Calculated properties

monoclinic GaAl5P6 (#12)
functional: DFT-PBE
volume: 16 Å³/atom

M-YTaO4 (#15)
functional: DFT (r2SCAN)
mean electronic relative permittivity: 4.288
long-wavelength refractive index (mean over directions): 2.071

hexagonal AlVC2(10-10) slab (#186), 14.3 Å thick film
functional: DFT-PBEsol
mean distance to the nearest neighbour: 1.918 Å
distance between the film's outermost nuclei: 12.93 Å
shortest distance between two atoms: 1.836 Å

tetragonal CaZnBiF (#129), Ca_Zn×, 32-atom simulation cell
functional: r2SCAN0
computed widest gap near the Fermi level: 1.774 eV
computed gap between filled and empty levels: 1.774 eV

tetragonal Hf2CN (#123)
functional: PET-OMAD-S (machine-learned potential)
energy of mixing from HfN and HfC in the Fm-3m structure: -77.65 meV/atom

RuNiAl3 (I4mm), neutral Al-on-Ni antisite, 25-atom cell
functional: DFT (r2SCAN)
density of states within about 0.4 eV of the Fermi level: 0.194 states/eV per atom

tetragonal ordered Zr0.5Ti0.5O2(100) slab (#119), 7.8 Å thick film
functional: hybrid DFT (HSE06)
ionization energy: 7.8 eV

SnSiTe (P4/nmm), sheet, 1 layer
functional: DFT (LDA)
density of states within about 0.2 eV of the Fermi level: 0.457 states/eV per atom

tetragonal Sr2TiTaO6 (#123), H_i×, relative to the pure elements, supercell of 30 atoms
functional: DFT-PBE
defect formation energy: 2.8 eV

triclinic Bi3SbSTe5 (#1), O_i×, relative to the pure elements, supercell of 30 atoms
functional: PBE+D3
remark: doubtful: it includes the strain energy of another functional's geometry
defect formation energy: -0.3 eV

α-ZrSi (#62)
functional: BLYP
density of states within about 0.2 eV of the Fermi level: 0.269 states/eV per atom

orthorhombic MoNi3(100) slab (#59), 8.4 Å thick film
functional: PET-OMAD-S (machine-learned potential)
surface energy: 2.5 J/m2

TiVSi2 (Cmmm)
functional: PET-OMat-S (machine-learned potential)
volume: 14 Å³/atom

W4MoN5 (P-6m2), neutral Mo vacancy, 40-atom cell, from the pure elements
functional: DFT (r2SCAN)
remark: doubtful
defect formation energy: -1.5 eV

orthorhombic ordered Ge0.25Si0.75O2 (#65), O_i×, 24-atom simulation cell
functional: DFT-PBE
largest shift of a host atom: 0.692 Å

1T-SnSSe, freestanding sheet, thickness of 4 layers
functional: HSE06@PBE
remark: doubtful
electron affinity: 4.8 eV